Calculated properties

normal near-interface Si-Si bond with N introduced at the site in model 3 of the SiO2/Si(001) stack, 1.6 angstroms inside the silicon from interface 1; HISS (remark: one site in one model; a metastable level in HSE06; its rebonding leaves an atom further out short of a bond; the same calculation in HSE06 missed its lab check); 0/-1 CTL with respect to the VBM of Si 0.99 eV
near-interfacial V_O (H added) in Si4O5N2/Si(001), in the amorphous Si4O5N2, 4.7 Å away from interface 1; TASK (remark: one site in one model; one charge is only metastable; its depth differs with its charge; the same calculation in HSE06 missed its lab check); 0/-1 CTL with respect to the VBM of Si 1.56 eV
interstitial H near the Si(001)/Al2O3 interface, depth 3.7 Å in Si at interface 1 (top (001) Si face against Al2O3), bonded to 2 Si in charge state +1 and to 1 Si in charge state -1; HSE06 (remark: one site in one model; its depth differs with its charge; this method missed its lab check); +1/0 CTL with respect to the VBM of Si 0.75 eV; separation of the Si conduction-band bottom from the +1/0 charge-state transition level, E_CBM − ε 0.38 eV; (+1/0) charge transition level above the a-Al2O3 VBM 2.94 eV; separation between the amorphous Al2O3 conduction-band edge and the +1/0 trap level, E_C − E_t 2.49 eV
Si vacancy decorated with 3 H atoms near the interface of Si2N2O on Si(001), 3.5 angstroms inside the silicon from interface 1; r2SCAN (remark: one site in one model; one charge is only metastable; an unsure charge correction; a broken-symmetry spin state; the same calculation in HSE06 missed its lab check); +2/+1 CTL with respect to the VBM of Si -0.01 eV
near-interfacial V_N (O added) in Si3N4/Si(001), in the amorphous Si3N4, 2.1 Å away from interface 1; HISS (remark: one site in one model; one charge is only metastable; includes a wider rearrangement of the stack; the defect moves or rebonds away from this site; the same calculation in HSE06 missed its lab check); 0/-1 CTL with respect to the VBM of Si -0.34 eV
complex of O with a Si dangling bond (three Si neighbors) in the vicinity of the Si(001)/HfSiO4 interface, bottom interface Si(001)/HfSiO4, no. 2, 0.6 Å on the Si side; HSE06 (remark: one site in one model; one charge is only metastable; a lower structure may be missing; the passivant also bonds to other atoms; the defect moves or rebonds away from this site; includes a wider rearrangement of the stack; its rebonding leaves an atom further out short of a bond; this method missed its lab check); +1/-1 CTL with respect to the VBM of Si -0.02 eV
O vacancy near the interface of ZrO2 on SiO2 on Si(001), in amorphous ZrO2, 2.8 Å away from interface 3, which is the second interface between SiO2 and ZrO2, with 4 bonds to Zr; HISS (remark: one site in one model; a metastable level in HSE06; the glass itself may hold the carrier; the defect moves or rebonds away from this site; a lower structure may be missing; the same calculation in HSE06 missed its lab check); +2/+1 CTL with respect to the VBM of Si 1.33 eV
an O vacancy near the interface of Hf0.5Zr0.5O2/SiO2 on Si(001), 1.0 Å into the amorphous SiO2 from interface 4, the lower (001) face of Si against SiO2, at a site bonded to 2 Si; TASK (remark: one site in one model; one charge is only metastable; not converged with the cell's size; the same calculation in HSE06 missed its lab check); +2/0 CTL with respect to the VBM of Si -0.64 eV